DFT results

Compound; Symmetry; System; Theory; Result
NbPtSe4; P2/m; at 1 GPa; LDA; density of states N(E) averaged over approximately E_F ± 0.2 eV 0.631 states/eV per atom
Ag2AuBi; F-43m; -; PBEsol; "density of states N(E) averaged over approximately E_F ± 0.2 eV 0.492 states/eV per atom; avg. Fermi velocity v_F 7.060 10⁵ m/s"
VMoSe2Te2; P3m1; -; vdW-DF-cx; "density of states N(E) averaged over approximately E_F ± 0.2 eV 0.256 states/eV per atom; DOS spin polarization near E_F -41.16 %; highest spin magnetic moment among all atomic sites 0.938 μB"
YRu2Si2; I4/mmm; at 12 GPa; r²SCAN; density of states N(E) averaged over approximately E_F ± 0.2 eV 0.441 states/eV per atom